Computed values

Within rev-vdW-DF2, F substituting for C (site 1 of 2) in Nb4WC2N3 (P3m1) (1 in 8) is found to have an average DOS within approximately ±0.4 eV of the Fermi level of 0.270 states/eV per atom. Cu_Ni (site 1 of 3) in Cr3Ni5 (Cmmm) (1/20 substitution) was studied in r²SCAN (remark: doubtful), where its average DOS within approximately ±0.4 eV of the Fermi level equals 1.038 states/eV per atom, its spin polarization near the Fermi level equals 18.99 %, its net magnetic moment of the simulation cell (spin only) equals 17 Bohr magnetons and its largest atomic spin magnetic moment equals 2.738 Bohr magnetons. Within LDA, Y2CuAl7 (P4mm) is found to have an average DOS within approximately ±0.4 eV of the Fermi level of 0.381 states/eV per atom. Within PBEsol, Rh6Zn5B (Immm) is found to have an average DOS within approximately ±0.4 eV of the Fermi level of 0.710 states/eV per atom, a polycrystalline shear modulus in the Voigt-Reuss-Hill approximation of 71.77 GPa, an E_VRH of 193.4 GPa, a Poisson's ratio (Voigt–Reuss–Hill average) of 0.347, an isotropic aggregate VP of 5.401 km s⁻¹ and a S-wave velocity of the polycrystalline material of 2.612 km s⁻¹. Ni_Cu (site 1 of 2) in Cu3Si (Pmmn) (1/24 substitution) was studied in HSE06, where its average DOS within approximately ±0.4 eV of the Fermi level equals 0.220 states/eV per atom. In2GaTe2Se (I4mm) was studied in SCAN, where its average DOS within approximately ±0.4 eV of the Fermi level equals 0.413 states/eV per atom. Te_Se (site 8 of 9) in VPt4SSe9 (P3m1) (1/27 substitution) was studied in r2SCAN+D3(BJ) (remark: doubtful: the cells may differ in a second way, such as a distortion that only some of them made, so their differences needn't come from the stated change), where its average DOS within approximately ±0.4 eV of the Fermi level equals 0.240 states/eV per atom, its spin polarization near the Fermi level equals 44.70 %, its net magnetic moment of the simulation cell (spin only) equals 4 Bohr magnetons and its largest atomic spin magnetic moment equals 1.612 Bohr magnetons. Nb_Np in NpAl3 (Pm-3m) (1/8 substitution) was studied in HSE06 (remark: not the ground state), where its average DOS within approximately ±0.4 eV of the Fermi level equals 0.550 states/eV per atom, its spin polarization near the Fermi level equals 42.74 %, its net magnetic moment of the simulation cell (spin only) equals 27.54 Bohr magnetons and its largest atomic spin magnetic moment equals 3.530 Bohr magnetons. Within PBEsol, V_Nb^0 in Be12Nb (I4/mmm) (simulation box of 52 atoms) is found to have an average DOS within approximately ±0.4 eV of the Fermi level of 0.192 states/eV per atom. Within PBEsol, V_Au^0 in SrAuBi (F-43m) (simulation box of 24 atoms) is found to have an average DOS within approximately ±0.4 eV of the Fermi level of 0.207 states/eV per atom. Within AM05, V_Au^0 (4-fold site) in Sr2Au3CuGa4 (C222) (simulation box of 30 atoms) is found to have an average DOS within approximately ±0.4 eV of the Fermi level of 0.448 states/eV per atom. Within LDA, a neutral Ba vacancy in Ba2Pd3AgIn4 (C222) (30-atom cell) is found to have an average DOS within approximately ±0.4 eV of the Fermi level of 0.553 states/eV per atom. YMn7O12 (Im-3) was studied in HSE06 (remark: not the ground state), where its average DOS within approximately ±0.4 eV of the Fermi level equals 0.110 states/eV per atom, its spin polarization near the Fermi level equals 100 % and its largest atomic spin magnetic moment equals 3.661 Bohr magnetons. Within PBEsol, V_Sn^0 (site 3 of 3) in InAuNiSn (P3m1) (simulation box of 36 atoms) is found to have an average DOS within approximately ±0.4 eV of the Fermi level of 0.474 states/eV per atom. Zn_In (10-fold site) in Ag4In5 (C2/m) (1/15 substitution) was studied in HISS, where its average DOS within approximately ±0.4 eV of the Fermi level equals 0.254 states/eV per atom. Within HSE12, Hf_Ca in CaPt4Si2 (P42/mnm) (1/4 substitution) is found to have an average DOS within approximately ±0.4 eV of the Fermi level of 0.275 states/eV per atom. Within HSE06, Hf_Ti in Ti2GaC MAX phase (P63/mmc) (1/16 substitution) is found to have an average DOS within approximately ±0.4 eV of the Fermi level of 0.261 states/eV per atom. V_Ba^0 in BaPtP2 (P2/m) (simulation box of 32 atoms) was studied in optPBE-vdW, where its average DOS within approximately ±0.4 eV of the Fermi level equals 0.291 states/eV per atom. Within LDA, Ga7Al7O12F2 (R-3) (far pair) is found to have an average DOS within approximately ±0.4 eV of the Fermi level of 0.097 states/eV per atom. A neutral Ti-on-In antisite in Ti3In (Pm-3m) (32-atom cell) was studied in MS-B86bl, where its average DOS within approximately ±0.4 eV of the Fermi level equals 1.285 states/eV per atom. Within LDA, Ge4Bi3InTe10 (Pm) is found to have an average DOS within approximately ±0.4 eV of the Fermi level of 0.236 states/eV per atom. Within vdW-DF3-opt1, RhPd2Cu5 (I4/mmm) is found to have an average DOS within approximately ±0.4 eV of the Fermi level of 0.931 states/eV per atom. WRu4Al3 (I4/mmm) was studied in r2SCAN+D3(BJ), where its average DOS within approximately ±0.4 eV of the Fermi level equals 0.335 states/eV per atom. V_Mo^0 (site 5 of 8) in Mo8P5 (Pm) (simulation box of 26 atoms) was studied in HSEsol, where its average DOS within approximately ±0.4 eV of the Fermi level equals 0.438 states/eV per atom. Pd3NiSi4 (Pm) was studied in MS0, where its average DOS within approximately ±0.4 eV of the Fermi level equals 0.281 states/eV per atom. Cu substituting for Si in La3PdAl3Si2 (P31m) (1 in 12) was studied in MS-PBEl, where its average DOS within approximately ±0.4 eV of the Fermi level equals 0.472 states/eV per atom. Within HSE06, Bi_Si (5-fold site) in Ca2Pt7GaSi3 (I-4m2) (1/6 substitution) is found to have an average DOS within approximately ±0.4 eV of the Fermi level of 0.249 states/eV per atom. Within HSE06, Pt_Ag (site 6 of 6) in Ag2Cu (P3m1) (1/24 substitution) is found to have an average DOS within approximately ±0.4 eV of the Fermi level of 0.226 states/eV per atom. ordered GaP0.25Sb0.75 (R3m) was studied in BEEF-vdW, where its average DOS within approximately ±0.4 eV of the Fermi level equals 0.056 states/eV per atom. Within r²SCAN, a neutral Ag-on-Ni antisite (site 3 of 3) in PtNi6AgAl8 (Cmmm) (32-atom cell) is found to have an average DOS within approximately ±0.4 eV of the Fermi level of 0.333 states/eV per atom. Within PBEsol, V_Ti^0 (8-fold site) in ordered TiPdNiIn0.5Al0.5 (P-4m2) (simulation box of 32 atoms) is found to have an average DOS within approximately ±0.4 eV of the Fermi level of 0.741 states/eV per atom. HfWSi2C4 (Cm) was studied in OFR2, where its average DOS within approximately ±0.4 eV of the Fermi level equals 0.350 states/eV per atom.